| Compound | System | Method | Remark | Initial-state O 1s binding energy relative to the average for oxygen in the defect-free film [eV] | O 1s BE shift (initial state only, same atom, defective minus pristine) [eV] |
|---|---|---|---|---|---|
| glassy InGaZnO4 | O atom (bonded to 3 In and 1 Zn; 2.77 Å from the defect) at an O vacancy (charge +2; the missing O was bonded to 1 In and 2 Zn; nearest metals Zn at 2.0 Å, In at 2.2 Å, Zn at 2.4 Å, Ga at 2.7 Å and Ga at 2.7 Å) | DFT (r2SCAN) | not checked against measurements; a learned potential made the glass; without the cell's charged background, about 0.2 eV higher per unit of positive charge; with the core hole its sign may differ | -0.10 | 0.22 |
| amorphous Ga2O3 | O atom (bonded to 3 Ga; 3.25 Å from the defect) at an O vacancy holding one H (charge +1; as H on metal; the missing O was bonded to 3 Ga; nearest metals Ga at 1.9 Å, Ga at 2.2 Å, Ga at 2.6 Å, Ga at 2.7 Å and Ga at 2.9 Å) | DFT (r2SCAN) | not checked against measurements; a learned potential made the glass; without the cell's charged background, about 0.2 eV higher per unit of positive charge; with the core hole its sign may differ | 0.48 | 0.21 |
| amorphous In-Ga-O with In:Ga = 1:5 | O atom (of a hydroxyl; neighbours Ga at 1.93 Å (which has 4 O), In at 2.16 Å (6 O); H at 0.979 Å; 0.98 Å from the defect) at interstitial H (charge -1; as a hydroxyl; nearest metals In at 2.5 Å, Ga at 2.6 Å, Ga at 2.6 Å, In at 3.0 Å and Ga at 3.2 Å) | DFT (r2SCAN) | not checked against measurements; a learned potential made the glass; metals trap two of the electrons, and in HSE06 such forms are almost never as stable as charge +1; without the cell's charged background, about 0.2 eV higher per unit of positive charge; with the core hole its sign may differ | 0.34 | 0.46 |
| amorphous Ga-Zn oxide (Ga:Zn = 1:1) | O atom (bonded to 2 Ga and 2 Zn; 3.36 Å from the defect) at an O vacancy holding one H (charge +1; as H on metal; the missing O was bonded to 1 Ga and 2 Zn; nearest metals Zn at 1.7 Å, Zn at 2.0 Å, Ga at 2.9 Å, Ga at 3.0 Å and Ga at 3.4 Å) | DFT (r2SCAN) | not checked against measurements; a learned potential made the glass; without the cell's charged background, about 0.2 eV higher per unit of positive charge; with the core hole its sign may differ | 0.47 | 0.02 |
| amorphous Ga-Zn-O with Ga:Zn = 2:1 | O atom (bonded to 2 Ga and 2 Zn; 2.98 Å from the defect) at an O vacancy holding one H (charge -1; as H on metal; the missing O was bonded to 3 Ga; nearest metals Ga at 1.2 Å, Ga at 1.8 Å, Ga at 2.8 Å, Ga at 2.9 Å and Zn at 3.5 Å) | DFT (r2SCAN) | not checked against measurements; a learned potential made the glass; metals trap two of the electrons; without the cell's charged background, about 0.2 eV higher per unit of positive charge; with the core hole its sign may differ | -0.19 | -0.31 |
| amorphous In-Ga-Zn oxide (In:Ga:Zn = 1:4:1) | O atom (bonded to 2 In and 2 Ga; 3.51 Å from the defect) at an O vacancy (charge 0; the missing O was bonded to 1 In, 1 Ga and 2 Zn; nearest metals Zn at 1.7 Å, In at 1.7 Å, Zn at 1.8 Å, Ga at 2.4 Å and Ga at 3.6 Å) | DFT (r2SCAN) | not checked against measurements; a learned potential made the glass; with the core hole its sign may differ | 0.23 | -0.16 |
| amorphous In-Ga-O with In:Ga = 2:1 | O atom (bonded to 3 In and 1 Ga; 2.95 Å from the defect) at an O vacancy holding one H (charge +1; as H on metal; the missing O was bonded to 4 In; nearest metals In at 2.2 Å, In at 2.2 Å, In at 2.4 Å, In at 2.6 Å and In at 3.6 Å) | DFT (r2SCAN) | not checked against measurements; a learned potential made the glass; without the cell's charged background, about 0.2 eV higher per unit of positive charge; with the core hole its sign may differ | -0.27 | 0.02 |
| amorphous In-Zn oxide (In:Zn = 5:1) | O atom (bonded to 3 In; 3.44 Å from the defect) at an O vacancy (charge 0; the missing O was bonded to 3 In; nearest metals In at 2.3 Å, In at 2.3 Å, In at 2.4 Å, In at 2.8 Å and In at 3.2 Å) | DFT (r2SCAN) | not checked against measurements; a learned potential made the glass; with the core hole its sign may differ | 0.39 | -0.01 |
| amorphous In-Ga-O with In:Ga = 1:1 | O atom (bonded to 3 Ga; 2.43 Å from the defect) at interstitial H (charge +1; as a hydroxyl; nearest metals Ga at 2.5 Å, In at 2.6 Å, Ga at 2.6 Å, Ga at 2.7 Å and In at 2.8 Å) | DFT (r2SCAN) | not checked against measurements; a learned potential made the glass; includes a lasting rearrangement of the glass; without the cell's charged background, about 0.2 eV higher per unit of positive charge; with the core hole its sign may differ | 0.58 | -0.10 |
| amorphous Ga-Zn oxide (Ga:Zn = 1:5) | O atom (bonded to 4 Zn; 3.78 Å from the defect) at interstitial H (charge +1; as a hydroxyl; nearest metals Zn at 2.4 Å, Zn at 2.6 Å, Zn at 3.1 Å, Ga at 3.1 Å and Zn at 3.1 Å) | DFT (r2SCAN) | not checked against measurements; a learned potential made the glass; without the cell's charged background, about 0.2 eV higher per unit of positive charge; with the core hole its sign may differ | 0.03 | 0.05 |
| amorphous oxide with a metal composition of In:Ga:Zn = 1:3:2 | O atom (bonded to 2 Ga and 1 Zn; 2.81 Å from the defect) at interstitial H (charge +1; as a hydroxyl; nearest metals Zn at 2.4 Å, In at 2.5 Å, Zn at 2.6 Å, Ga at 2.8 Å and Zn at 3.5 Å) | DFT (r2SCAN) | not checked against measurements; a learned potential made the glass; without the cell's charged background, about 0.2 eV higher per unit of positive charge; with the core hole its sign may differ | 0.10 | 0.12 |
| glassy In2O3 | O atom (bonded to 3 In; 2.67 Å from the defect) at an O vacancy (charge 0; the missing O was bonded to 3 In; nearest metals In at 1.9 Å, In at 2.0 Å, In at 2.3 Å, In at 2.5 Å and In at 3.4 Å) | DFT (r2SCAN) | not checked against measurements; a learned potential made the glass; it may ionize in a larger cell; includes a lasting rearrangement of the glass; with the core hole its sign may differ | 0.29 | 0.53 |
| amorphous In-Ga-O with In:Ga = 1:2 | O atom (bonded to 2 In and 2 Ga; 3.71 Å from the defect) at an O vacancy holding one H (charge -1; as H on metal; the missing O was bonded to 1 In and 3 Ga; nearest metals Ga at 1.4 Å, Ga at 2.0 Å, Ga at 2.3 Å, In at 3.1 Å and Ga at 3.3 Å) | DFT (r2SCAN) | not checked against measurements; a learned potential made the glass; metals trap two of the electrons, and in HSE06 such forms are almost never as stable as charge +1; without the cell's charged background, about 0.2 eV higher per unit of positive charge; with the core hole its sign may differ | -0.31 | -0.52 |
| amorphous In-Zn-O with In:Zn = 1:2 | O atom (bonded to 2 In and 2 Zn; 3.86 Å from the defect) at interstitial H (charge -1; as a hydroxyl; nearest metals Zn at 2.2 Å, Zn at 2.4 Å, Zn at 2.5 Å, In at 2.7 Å and In at 2.7 Å) | DFT (r2SCAN) | not checked against measurements; a learned potential made the glass; metals trap two of the electrons, and in HSE06 such forms are almost never as stable as charge +1; includes a lasting rearrangement of the glass; without the cell's charged background, about 0.2 eV higher per unit of positive charge; with the core hole its sign may differ | -0.29 | 0.33 |
| amorphous In-Ga-Zn oxide (In:Ga:Zn = 4:1:1) | O atom (bonded to 2 In and 1 Ga; 3.16 Å from the defect) at an O vacancy holding one H (charge -1; as H on metal; the missing O was bonded to 3 In and 1 Zn; nearest metals In at 1.9 Å, Zn at 2.2 Å, In at 2.3 Å, In at 2.5 Å and Ga at 3.2 Å) | DFT (r2SCAN) | not checked against measurements; a learned potential made the glass; it may ionize in a larger cell; metals trap two of the electrons, and in HSE06 such forms are almost never as stable as charge +1; without the cell's charged background, about 0.2 eV higher per unit of positive charge; with the core hole its sign may differ | 0.06 | -0.03 |
| amorphous oxide with a metal composition of In:Ga:Zn = 1:1:2 | O atom (bonded to 2 Ga and 1 Zn; 3.16 Å from the defect) at an O vacancy with one H 3.7 Å away (charge -1; as H on metal; the missing O was bonded to 2 Ga and 1 Zn; the metals nearest to the vacant site are Zn at 1.4 Å, In at 1.9 Å, Zn at 2.3 Å, Ga at 3.0 Å and Zn at 3.3 Å) | DFT (r2SCAN) | not checked against measurements; a learned potential made the glass; metals trap two of the electrons, and in HSE06 such forms are almost never as stable as charge +1; without the cell's charged background, about 0.2 eV higher per unit of positive charge; with the core hole its sign may differ | 0.26 | 0.22 |
| amorphous In-Zn-O with In:Zn = 2:1 | O atom (of a hydroxyl; neighbours Zn at 1.90 Å (which has 4 O), Zn at 2.18 Å (5 O), Zn at 2.30 Å (5 O); H at 0.972 Å; 0.97 Å from the defect) at interstitial H (charge -1; as a hydroxyl; nearest metals Zn at 2.4 Å, Zn at 2.7 Å, Zn at 2.7 Å, In at 2.8 Å and In at 2.9 Å) | DFT (r2SCAN) | not checked against measurements; a learned potential made the glass; it may ionize in a larger cell; metals trap two of the electrons, and in HSE06 such forms are almost never as stable as charge +1; includes a lasting rearrangement of the glass; without the cell's charged background, about 0.2 eV higher per unit of positive charge; with the core hole its sign may differ | 0.30 | 0.43 |
| amorphous oxide with a metal composition of In:Ga:Zn = 5:1:3 | O atom (bonded to 2 In and 2 Zn; 3.58 Å from the defect) at an O vacancy holding two H (charge +2; as one H on metal and a hydroxyl; the missing O was bonded to 2 In and 2 Zn; nearest metals In at 1.9 Å, Zn at 2.1 Å, Zn at 2.2 Å, In at 2.6 Å and Zn at 3.7 Å) | DFT (r2SCAN) | not checked against measurements; a learned potential made the glass; without the cell's charged background, about 0.2 eV higher per unit of positive charge; with the core hole its sign may differ | -0.01 | 0.04 |
| amorphous In-Ga-Zn oxide (In:Ga:Zn = 1:2:1) | O atom (bonded to 1 In and 2 Ga; to 3 Ga without the defect; 1.77 Å from the defect) at an O vacancy (charge +2; the missing O was bonded to 1 In, 2 Ga and 1 Zn; nearest metals In at 2.2 Å, Ga at 2.3 Å, Ga at 2.3 Å, Zn at 2.4 Å and Ga at 3.2 Å) | DFT (r2SCAN) | not checked against measurements; a learned potential made the glass; includes a lasting rearrangement of the glass; without the cell's charged background, about 0.2 eV higher per unit of positive charge; with the core hole its sign may differ | 0.75 | 0.69 |
| amorphous In-Ga-O with In:Ga = 3:1 | O atom (bonded to 3 In and 1 Ga; 3.99 Å from the defect) at an O vacancy holding one H (charge +1; as H on metal; the missing O was bonded to 3 In and 1 Ga; nearest metals Ga at 2.0 Å, In at 2.1 Å, In at 2.2 Å, In at 2.4 Å and In at 3.6 Å) | DFT (r2SCAN) | not checked against measurements; a learned potential made the glass; without the cell's charged background, about 0.2 eV higher per unit of positive charge; with the core hole its sign may differ | -0.21 | -0.01 |
| amorphous In-Zn-O with In:Zn = 1:5 | O atom (bonded to 1 In and 3 Zn; 2.67 Å from the defect) at interstitial H (charge -1; as H on metal; nearest metals Zn at 1.6 Å, Zn at 1.8 Å, Zn at 2.2 Å, Zn at 3.3 Å and Zn at 3.3 Å) | DFT (r2SCAN) | not checked against measurements; a learned potential made the glass; usually not the lowest form at this charge; includes a lasting rearrangement of the glass; without the cell's charged background, about 0.2 eV higher per unit of positive charge; with the core hole its sign may differ | -0.15 | -0.24 |
| amorphous oxide with a metal composition of In:Ga:Zn = 1:3:6 | O atom (bonded to 1 In, 1 Ga and 2 Zn; 3.92 Å from the defect) at interstitial H (charge +1; as a hydroxyl; nearest metals Zn at 2.3 Å, Zn at 2.4 Å, Zn at 2.5 Å, Zn at 2.6 Å and In at 2.8 Å) | DFT (r2SCAN) | not checked against measurements; a learned potential made the glass; includes a lasting rearrangement of the glass; without the cell's charged background, about 0.2 eV higher per unit of positive charge; with the core hole its sign may differ | 0.39 | 0.24 |
| amorphous oxide with a metal composition of In:Ga:Zn = 3:2:1 | O atom (bonded to 3 In and 1 Zn; 3.01 Å from the defect) at interstitial H (charge +1; as a hydroxyl; nearest metals Ga at 2.4 Å, Zn at 2.4 Å, Zn at 2.6 Å, In at 2.6 Å and In at 2.7 Å) | DFT (r2SCAN) | not checked against measurements; a learned potential made the glass; without the cell's charged background, about 0.2 eV higher per unit of positive charge; with the core hole its sign may differ | 0.07 | 0.35 |
| amorphous In-Zn oxide (In:Zn = 1:1) | O atom (bonded to 2 In and 2 Zn; 2.88 Å from the defect) at an O vacancy (charge +2; the missing O was bonded to 2 In and 2 Zn; nearest metals In at 2.2 Å, Zn at 2.3 Å, Zn at 2.5 Å, In at 2.7 Å and Zn at 2.9 Å) | DFT (r2SCAN) | not checked against measurements; a learned potential made the glass; includes a lasting rearrangement of the glass; without the cell's charged background, about 0.2 eV higher per unit of positive charge; with the core hole its sign may differ | 0.20 | 0.08 |